1. amorphous SiO₂ with 4.1 × 10¹⁴ Si-CH₃ groups/cm², etch step (*O)3Si(CH3) + HF(g) + H2O(g) → (*O)2SiF(CH3) + *OH + H2O(g) (HF breaking the Si-O back bond, with H2O as the proton's relay), at the Si that starts bonded to O at 1.61, O at 1.64, O at 1.66 and C at 1.84 Å, whose 1.66 Å bond breaks, 1.45 nm² cell: HSE06-D3(BJ)//r²SCAN+rVV10 with a ωB97M-V cluster correction (remark: not checked against measurements; one patch of a glass that a learned potential made; one site of one small amorphous model) simultaneous adsorption energy of both reactant molecules (below zero when bound) -1.03 eV
2. β-Si₃N₄(0001) with 6.0 × 10^14 cm⁻² NH₂ and 6.0 × 10^14 cm⁻² NH, etch step (*N)2(*NH)Si(NH2) + HF(g) + NH3(g) → (*N)2(*NH)SiF + NH3(g) + NH3(g) (HF replacing NH2, with NH3 as the proton's relay), 1.50 nm² cell: RPBE//r²SCAN+rVV10 (remark: not checked against measurements) joint adsorption energy of both molecules prior to reaction, with negative values for bound states -0.66 eV, ΔE_rxn (separated reactants → separated products) -1.14 eV
3. (111)-oriented germanium in which every top surface atom carries one H atom, etch step (*Ge)2GeF2 + HF(g) + NH3(g) → (*Ge)GeF3 + *GeH + NH3(g) (HF breaking the Ge-Ge back bond, with NH3 as the proton's relay; once the site has reacted with 1 HF), 1.25 nm² cell: rev-vdW-DF2//r²SCAN+rVV10 (remark: not checked against measurements) simultaneous adsorption energy of both reactant molecules (below zero when bound) -1.08 eV, ΔE (separated reactants → separated products) 0.02 eV, final-state energy relative to the separated reactants (products still adsorbed) -0.26 eV, energy required to desorb the volatile reaction product 0.28 eV
4. (110)-oriented silicon in which every top surface atom carries one H atom, etch step (*Si)(*SiH)2Si(OH) + H2O(g) + H2O(g) → (*Si)(*SiH)Si(OH)2 + *SiH2 + H2O(g) (H2O breaking the Si-Si chain bond, with a second H2O as the proton's relay), 1.25 nm² cell: r²SCAN+rVV10 (remark: not checked against measurements) simultaneous adsorption energy of both reactant molecules (below zero when bound) -0.87 eV, ΔE (separated reactants → separated products) 0.10 eV, final-state energy relative to the separated reactants (products still adsorbed) -0.11 eV, energy required to desorb the volatile reaction product 0.22 eV
5. AlN(0001), with three F for every four top Al atoms, etch step *AlF + *N + HF(g) + H2O(g) → *AlF-F + *N-H + H2O(g) (HF splitting its H-F bond over AlF and N, with H2O as the proton's relay), at a site with one N that starts bonded to Al at 1.91, Al at 1.93, Al at 1.94 and Al at 1.95 Å, 1.00 nm² cell: HSE06-D3(BJ)//r²SCAN+rVV10 (remark: not checked against measurements; the polar slab has an unscreened field) simultaneous adsorption energy of both reactant molecules (below zero when bound) -3.76 eV
6. hydrogen-passivated Si₀.₅Ge₀.₅(100)-2×1 surface with a single H bonded to every dimer atom, etch step (*Ge)2(*GeH)Si(OH) + H2O(g) + H2O(g) → (*Ge)(*GeH)Si(OH)2 + *GeH + H2O(g) (H2O breaking the Si-Ge back bond, with a second H2O as the proton's relay), at the Si that starts bonded to O at 1.66, Ge at 2.39, Ge at 2.39 and Ge at 2.46 Å, whose 2.39 Å bond breaks, 1.22 nm² cell: HSE06-D3(BJ)//r²SCAN+rVV10 with a ωB97M-V cluster correction (remark: not checked against measurements; one random arrangement of the alloy) simultaneous adsorption energy of both reactant molecules (below zero when bound) -0.89 eV, ΔE (separated reactants → separated products) -0.35 eV, final-state energy relative to the separated reactants (products still adsorbed) -0.74 eV, energy required to desorb the volatile reaction product 0.39 eV